Calculations on the [Ba(C10H12N2O8)(H2O)2]²⁻ dianion in the aqueous phase (roughly dodecahedral, singlet, ligand bound by 2 amine N and 4 carboxyl O; ligand, in any protonation state: ethylenediaminetetraacetate) with B3LYP-D4/C-PCM with no outer waters yield a minimum Ba–O_carboxyl bond distance of 2.682 Å, a maximum Ba–O(carboxyl) bond distance of 2.800 Å, a minimum Ba–N(amine) bond distance of 2.943 Å, a longest bond length from Ba to the ligand's amine N of 2.959 Å, a shortest barium–water bond length of 2.854 Å and a longest Ba–O(aqua) distance of 2.945 Å.